DFT results

crystal  symmetry  system  theory  remark  result
Cr2AgTe4  Fd-3m  -  PET-OMat-S (machine-learned potential)  -  formation energy per atom -0.21 eV atom⁻¹
NaLiNb₂O₆  R3  +1.5% biaxial strain in the (11-20) plane  DFT (PBE)  -  theoretical band gap 3.99 eV
HfZr₃S₈  Amm2  -  DFT (PBEsol)  -  formation energy per atom -1.39 eV atom⁻¹
HfWN₂  P-6  -  SevenNet-l3i5 (machine-learned potential)  -  bulk modulus K 290 GPa
Ce₂Sb  I4/mmm  -  DFT (PBE)  -  D(E) averaged from about 0.2 eV below to about 0.2 eV above EF 3.781 states/eV per atom; spin polarisation of the electronic states near the Fermi level 54.77 %; highest spin moment of any atom 0.912 μ_B
CaCuOS  Pmmm  at 4.5 GPa  DFT (PBE)  doubtful  D(E) averaged from about 0.2 eV below to about 0.2 eV above EF 0.242 states/eV per atom
Ba₂ZrTiO₆  Fm-3m  -  rigid-ion Morse (force field)  -  lowest zone-center optical phonon frequency (negative if imaginary) 121.1 cm⁻¹
Ag₂CuSn  Pmn2₁  -1% biaxial strain in the (001) plane  PET-MAD-S 1.6 (machine-learned potential)  -  cell volume per atom 17.2 A^3/atom
Na2TiWO6  P4/mmm  -  WC  -  D(E) averaged from about 0.2 eV below to about 0.2 eV above EF 0.071 states/eV per atom
wurtzite LiCl  -  +1.5% shear strain between [0001] and [11-20]  PET-MAD-S 1.6 (machine-learned potential)  -  lowest zone-center optical phonon frequency (negative if imaginary) 67.62 cm⁻¹
AlNbO₄  P-42₁m  -  DFT (PBEsol)  -  D_calc 4.826 g/cc; mean nearest-neighbour distance 1.885 Å; lattice parameter along the a axis 4.702 Å; unit-cell edge length c 5.723 Å; average distance from the Nb site to its 6 nearest neighbors 1.972 Å
SnSiGe₂  P-4m2  +2% biaxial strain in the (001) plane  GFN1-xTB (tight binding)  -  cell volume per atom 25.6 A^3/atom